DFT results

r2SCAN gives a pair made of substitutional germanium on the zirconium site and substitutional carbon on the oxygen site in monoclinic ZrO₂ (charge -2, on the O site with 4 Zr at 2.15 to 2.27 Å) a ⟨q_Bader⟩ over 2 O atoms at 3.1 Å from the defect centre of -1.31 e, a QTAIM charge of a single O atom 3.3 Å away from the defect centre of -1.31 e, a Bader charge of one O atom 3.5 Å from the defect center (lower value of the 2 types at that distance) of -1.37 e, a Bader charge on a single O atom at 3.5 Å from the defect centre, the higher of 2 distinct values there of -1.31 e, a QTAIM charge of a single O atom 3.7 Å away from the defect centre of -1.37 e and a ⟨q_Bader⟩ over 2 Zr atoms at 3.9 Å from the defect centre of 2.67 e.

r2SCAN+rVV10 predicts that HfCp(NMe2)3 adsorbed on fluorinated β-Ga2O3(010), with 2.9 terminal F and 8.7 bridging F per nm² (coverage 0.73 per nm², intact) (remark: the surface is metastable, as it has a lower form) has a shortest Hf_ads–F_surf bond distance of 2.15 Å, a shortest N_ads–Ga_surf bond distance of 2.02 Å, a maximum change in Hf–N bond length upon adsorption of 0.252 Å, a maximum change in Hf–C bond length upon adsorption of -0.066 Å and a maximum change in C–N bond length upon adsorption of 0.059 Å.

r2SCAN gives an O atom (bonded to 4 Zn; 3.37 Å from the defect) at an O vacancy (charge +2; the missing O was bonded to 4 Zn; nearest metals Zn at 1.9 Å, Zn at 2.0 Å, Zn at 2.1 Å, Zn at 2.5 Å and Zn at 2.9 Å) in amorphous In-Zn mixed oxide with a molar In-to-Zn ratio of 1:5 (remark: not checked against measurements; a learned potential made the glass; without the cell's charged background, about 0.2 eV higher per unit of positive charge; with the core hole its sign may differ) an initial-state O 1s core-level shift (CLS) from the mean O binding energy in the defect-free film of -0.15 eV and a defect-induced initial-state shift in the O 1s binding energy of the same atom of -0.25 eV.

ωB97M-V//r2SCAN+rVV10 gives BCl3 adsorbed on bare Si(100), with buckled dimers (p(2×2)) (coverage 0.85 per nm², reacted: split into BCl2 (on Si) and Cl (on Si), 1 B-Cl bond opened) (remark: the same calculation in r2SCAN+rVV10 missed its lab check; other products may be lower) a reactive adsorption energy relative to the gas-phase molecule (negative = exothermic) of -2.50 eV.